Task: estimate the r2SCAN result for trigonal AlSiCN (P3m1).
Answer: incompressibility 217 GPa

Q: What does r2SCAN give for rhombohedral Ti4PbC3 (R-3m)?
A: The incompressibility is 169 GPa.

Q: What does r²SCAN+U give for LiMnO2 (Pmmn)?
A: The incompressibility is 116 GPa.

Task: estimate the r²SCAN+U result for triclinic Na8Ti5O14 (P-1).
Answer: incompressibility 83 GPa

Q: What does r²SCAN+U give for monoclinic Ni2Co(PO4)2 (P21)?
A: The incompressibility is 109 GPa.

Task: estimate the r2SCAN result for orthorhombic Mn3CuAl4 (Pmmm).
Answer: incompressibility 100 GPa

Task: estimate the r2SCAN result for cupromolybdite (Cu3Mo2O9).
Answer: incompressibility 56 GPa

Q: What does r2SCAN give for La3Ni4Ge4 (Immm)?
A: The incompressibility is 103 GPa.

Q: What does r2SCAN give for Cs3Au3As2 (R-3m)?
A: The incompressibility is 20 GPa.

Q: What does r²SCAN+U+rVV10 give for Ca2V3O8 (C2/m)?
A: The incompressibility is 135 GPa.

Task: estimate the r²SCAN+rVV10 result for 2H-SiC (P63mc).
Answer: incompressibility 230 GPa
As measured, SiC (phase not stated) has a bulk modulus of 220 GPa (approximate).

Q: What does r2SCAN give for orthorhombic K2PdAs2 (Cmcm)?
A: The incompressibility is 23 GPa.

Q: What does r2SCAN give for tetragonal MnIrO4 (I41md)?
A: The incompressibility is 270 GPa.

Q: What does r²SCAN+rVV10 give for triclinic LiSrP3O9 (P-1)?
A: The incompressibility is 56 GPa.

Task: estimate the r2SCAN result for C15b YMgNi4.
Answer: incompressibility 133 GPa

Q: What does r2SCAN give for rhombohedral YGa3S6 (R-3)?
A: The incompressibility is 67 GPa.

Task: estimate the r2SCAN result for orthorhombic Na2O2 (Immm).
Answer: incompressibility 52 GPa

Task: estimate the r2SCAN result for rhombohedral NaInS2 (R-3m).
Answer: incompressibility 53 GPa

Task: estimate the r2SCAN result for orthorhombic Fe3Pt5 (Ibam).
Answer: incompressibility 224 GPa

Q: What does r2SCAN give for Mo2Ni3Si (P63/mmc)?
A: The incompressibility is 261 GPa.

Q: What does r2SCAN give for monoclinic KNaCdO2 (C2/c)?
A: The incompressibility is 53 GPa.

Q: What does r²SCAN+rVV10 give for orthorhombic Y3SiTe2 (Immm)?
A: The incompressibility is 67 GPa.

Task: estimate the r²SCAN+U result for orthorhombic MgVO3 (Pnma).
Answer: incompressibility 199 GPa

Q: What does r2SCAN give for triclinic Fe4Ti2O9 (P1)?
A: The incompressibility is 198 GPa.